Computed values

compound	space group	functional	result
NbVMo14	Cmmm	r²SCAN	width of hyperbolic range 0.00 eV; mean interband ε2 from 800 to 2500 nm 27
CaGaF5	P212121	r²SCAN	electron density of states mass 0.62 m_e; effective density of conduction states at 300 K 1.2e+19 per cm³; distance to the next conduction band 0.50 eV; hole mass 17 m_e; hole density of states mass 16 m_e; effective density of valence states at 300 K 1.6e+21 per cm³